First-principles data

* gaseous ZnPh⁻, singlet, anion of: phenylzinc: ωB97X-D3(BJ) Hirshfeld atomic charge of Zn -0.38 e, Hirshfeld charge on the phenyl ligand -0.62 e
* gaseous ZnMe(CH2SiMe3)⁻, doublet, anion of: methyl(trimethylsilylmethyl)zinc: ωB97X-D3(BJ) (remark: more diffuse functions might bind the anion more; the ion is at best metastable) Hirshfeld atomic charge of Zn -0.02 e, Hirshfeld charge on the CH₃ ligand -0.42 e, Hirshfeld charge on the trimethylsilylmethyl ligand -0.55 e, Hirshfeld spin on Zn 0.67, spin population on the CH₃ ligand from Hirshfeld analysis 0.15, Hirshfeld spin population on the trimethylsilylmethyl ligand 0.18
* gaseous ZnFCl, name: chlorofluorozinc: ωB97X-D3(BJ) Hirshfeld atomic charge of Zn 0.64 e, Hirshfeld atomic charge of F -0.37 e, Hirshfeld atomic charge of Cl -0.27 e
* gaseous ZnCl(Me-amd)⁺, doublet, cation of: chloro(N,N'-dimethylacetamidinato)zinc: ωB97X-D3(BJ) Hirshfeld atomic charge of Zn 0.60 e, Hirshfeld atomic charge of Cl -0.25 e, Hirshfeld charge on the N,N'-dimethylacetamidinato ligand 0.65 e, Hirshfeld spin on Zn 0.01, Hirshfeld spin on Cl 0.00, Hirshfeld spin population on the N,N'-dimethylacetamidinato ligand 0.99
* gaseous ZnEt2(PMe3)⁻, doublet, in loosely held pieces, anion of: diethyl(trimethylphosphine)zinc: ωB97X-D3(BJ) (remark: the ion is at best metastable) Hirshfeld atomic charge of Zn 0.01 e, Hirshfeld spin on Zn 0.63
* gaseous Zn(SMe)⁻, singlet, anion of: (methanethiolato)zinc: ωB97X-D3(BJ) Hirshfeld atomic charge of Zn -0.35 e, Hirshfeld charge on the methanethiolato ligand -0.65 e
* gaseous ZnMe⁺, singlet, cation of: methylzinc: ωB97X-D3(BJ) Hirshfeld atomic charge of Zn 0.87 e, Hirshfeld charge on the CH₃ ligand 0.13 e
* gaseous ZnH(NH2), name: amidohydridozinc: ωB97X-D3(BJ) Hirshfeld atomic charge of Zn 0.43 e, Hirshfeld atomic charge of the terminal H on the Zn centre -0.16 e, Hirshfeld group charge q(NH2) of the amido ligand -0.27 e
* gaseous Zn(allyl)Me⁺, doublet, cation of: (allyl)(methyl)zinc: ωB97X-D3(BJ) Hirshfeld atomic charge of Zn 0.61 e, Hirshfeld partial charge on the allyl moiety 0.45 e, Hirshfeld charge on the CH₃ ligand -0.06 e, Hirshfeld spin on Zn 0.07, Hirshfeld spin population on the allyl ligand 0.88, spin population on the CH₃ ligand from Hirshfeld analysis 0.05
* gaseous ZnPh, name: phenylzinc: ωB97X-D3(BJ) Hirshfeld atomic charge of Zn 0.25 e, Hirshfeld charge on the phenyl ligand -0.25 e, Hirshfeld spin on Zn 0.78, Hirshfeld spin population on the phenyl ligand 0.22
* gaseous Zn(NHtBu)⁻, singlet, anion of: (tert-butylamido)zinc: ωB97X-D3(BJ) Hirshfeld atomic charge of Zn -0.41 e, Hirshfeld charge on the tert-butylamido ligand -0.58 e
* gaseous ZnEt(NHtBu)⁻, doublet, anion of: (tert-butylamido)(ethyl)zinc: ωB97X-D3(BJ) (remark: the ion is at best metastable) Hirshfeld atomic charge of Zn -0.01 e, Hirshfeld (stockholder) charge of the coordinated ethyl group -0.47 e, Hirshfeld charge on the tert-butylamido ligand -0.51 e, Hirshfeld spin on Zn 0.70, Hirshfeld spin population on the ethyl ligand 0.19, Hirshfeld spin population on the tert-butylamido ligand 0.11
* gaseous ZnEt(vinyl)⁻, doublet, anion of: ethyl(vinyl)zinc: ωB97X-D3(BJ) (remark: the ion is at best metastable) Hirshfeld atomic charge of Zn 0.01 e, Hirshfeld (stockholder) charge of the coordinated ethyl group -0.50 e, vinyl ligand charge (Hirshfeld) -0.51 e, Hirshfeld spin on Zn 0.65, Hirshfeld spin population on the ethyl ligand 0.20, sum of Hirshfeld atomic spin populations over the vinyl ligand 0.16
* gaseous Zn(NCO)⁺, singlet, cation of: (isocyanato)zinc: ωB97X-D3(BJ) Hirshfeld atomic charge of Zn 1.12 e, Hirshfeld charge on the isocyanato ligand -0.12 e